Computed values

HSE06 predicts that interstitial carbon close to the interface of SiO₂ with the (11̄00) face of 4H-SiC (1.1 Å into the amorphous SiO2 from interface 1, bonded to 1 C + 1 O at charge +2, bonded to 1 O + 2 Si at charge -2) (remark: one site in one model; includes a wider rearrangement of the stack; its rebonding leaves an atom further out short of a bond; the defect moves or rebonds away from this site; its depth differs with its charge; this method missed its lab check; includes rebonding) has a vertical level above valence band of 4H-SiC (charge +1 to 0) of 1.85 eV, a relaxation energy after the vertical transition (charge +1 to 0) of 0.23 eV, a relaxation energy after the vertical transition (charge 0 to +1) of 0.84 eV and a mass-weighted displacement ΔQ between the charge states (+1/0) of 27.2 amu^½ Å. r²SCAN with half a core hole gives an O atom (neighbours Ga at 1.83 Å (which has 4 O), Zn at 1.88 Å (4 O), Zn at 1.90 Å (5 O)) in amorphous InGaZnO4 of low density (5.53 g/cm³) (defect-free, quenched sample 4, 1 eV broadening, energy scale calibrated to ZnO's measured peak) (remark: not checked against measurements; a learned potential made the glass) a peak cross-section of the O K-edge absorption (1st of 3 peaks) of 1.35 Mb, a peak cross-section of the O K-edge absorption (2nd of 3 peaks) of 0.63 Mb and a peak cross-section of the O K-edge absorption (3rd of 3 peaks) of 0.55 Mb. PBEsol gives the band of the bend of OH bonded to two Hf (the 2nd highest in wavenumber of 4 such; one mode per cell) at the reacting site after the step O-H* + SiCl4 → O-SiCl3* + HCl on hydroxylated m-HfO₂(1̄11) with 2.3 terminal and 2.3 bridging OH groups per nm² (1.3 nm² cell) (remark: such values missed their lab check in r2SCAN+rVV10; the product may have lower forms) a harmonic wavenumber of 1020 cm-1. PBEsol on r²SCAN geometries gives Pt_Cu in a-Cu₅₀Zr₅₀ (mean over sites) (remark: the same calculation in r2SCAN missed its lab check; a learned potential made the glass; some hops end in hardly any well; sites were chosen for an easy hop of the host's atom) an activation energy of the vacancy hop relative to Cu's own (barrier difference less binding) of 0.04 eV. PBEsol ΔSCF on HSE06 geometries predicts that an O atom (bonded to 1 Si at 1.65 Å and 2 Ga at 1.91 to 2.19 Å; 4.8 Å from the defect's centre; 0.8 Å into the amorphous SiO2 from the interface) at an N vacancy (charge +3; 3.4 Å into the GaN from the interface) in a stack of SiO₂/GaN(11̄00) (remark: atoms' shifts narrowly missed their lab check; one small model of the interface; not converged with the cell's size) has a core-level O 1s binding-energy shift (relative to the same atom without the defect) of 1.81 eV and an initial-state part of the O 1s shift (relative to the same atom without the defect) of 2.22 eV. r²SCAN-D4//ωB97X-D3(BJ) gives the gas-phase abstraction SiH(CH3)3 + CH3 → Si(CH3)3 + CH4 (remark: the same calculation in ωB97M-V missed its lab check on activation energies) an activation enthalpy at 298 K (from separated reactants, doublet path) of 24.7 kJ/mol. r²SCAN-D4//ωB97X-D3(BJ) predicts that the gas-phase dissociative electron attachment e⁻ + NbCl4(NHtBu) → NbCl3(NHtBu) + Cl⁻ (remark: not checked against measurements) has a thermochemical threshold energy at 0 K of -0.42 eV. ωB97X-D3(BJ) predicts that the transition state for conversion of SiBr₄ and H₂O₂ into SiBr₃OOH and HBr by homogeneous vapor-phase protonolysis (singlet path) has a magnitude of the imaginary frequency of 357 cm-1 and a total Hirshfeld charge on the first reactant's atoms of -0.14 e. rev-vdW-DF2 gives an ordered monolayer of the thiol C11H22S (R-SH → RS* + ½ H2, R = undec-10-enyl) on (110) face of bare tantalum (3.72 molecules per nm², 2 per cell) (remark: not checked against measurements) a reaction energy per molecule (from the uncoated surface and the gas, negative if favourable) of -3.63 eV, a reaction energy per area (from the uncoated surface and the gas, negative if favourable) of -13.5 eV/nm² and a work function of the uncoated surface of 5.02 eV. PBEsol on HSE06 geometries predicts that interstitial O (charge 0; 1.6 Å into the amorphous SiO2 from the interface; nearest its centre are O at 0.0 Å, O at 1.4 Å and Si at 1.7 Å) in a stack of amorphous SiO₂ film on amorphous InGaZnO₄ (remark: atoms' shifts narrowly missed their lab check; one small model of the interface) has an initial-state O 1s binding-energy shift caused by the defect (one atom 1.4 Å from the defect's centre) of 1.54 eV, an initial-state Si 2p binding-energy shift caused by the defect (one atom 1.7 Å from the defect's centre) of -0.29 eV, an initial-state O 1s binding-energy shift caused by the defect (one atom 2.5 Å from the defect's centre) of -0.02 eV, an initial-state Si 2p binding-energy shift caused by the defect (one atom 2.5 Å from the defect's centre) of -0.26 eV, an initial-state O 1s binding-energy shift caused by the defect (one atom 2.6 Å from the defect's centre) of 0.16 eV and an initial-state O 1s binding-energy shift caused by the defect (mean over 2 atoms 2.7 Å from the defect's centre, the lower in value of 2 sorts there) of -0.08 eV. r²SCAN+rVV10 on rev-vdW-DF2 geometries gives an ordered monolayer of the phosphonic acid C18H39O3P (R-PO(OH)2 → RPO3* + H2, R = octadecyl) on (111) face of bare gold (remark: not checked against measurements; without the herringbone reconstruction; a small difference, which magnifies errors) a reaction energy per added molecule (on going from 3.43 to 3.92 per nm², negative if favourable) of -0.6 eV and a reaction energy per added molecule (on going from 3.92 to 4.58 per nm², negative if favourable) of -0.3 eV. HSE06 ΔSCF on r²SCAN geometries predicts that a metal with a share of the trapped electrons at an O vacancy (charge 0) in amorphous mixed oxide of indium, gallium and zinc in the atomic proportions 1:1:2 (remark: not checked against measurements; a learned potential made the glass; some sites include a lasting rearrangement of the glass) has a core-level Ga 2p binding-energy shift (relative to its element's mean in the defect-free film, mean over 22 sites where that is Ga) of -0.38 eV, a core-level Ga 2p binding-energy shift (relative to its element's mean in the defect-free film, lowest of 22 sites where that is Ga) of -0.85 eV, a core-level Ga 2p binding-energy shift (relative to its element's mean in the defect-free film, highest of 22 sites where that is Ga) of 0.15 eV and a scatter (1σ) of the core-level Ga 2p binding-energy shift (over 22 sites where that is Ga) of 0.26 eV.